Calculated properties

* trigonal ZnSnPAs in P3m1, neutral vacant As site, 36-atom cell: PBEsol theoretical energy separation between the highest filled and lowest empty states 0.000 eV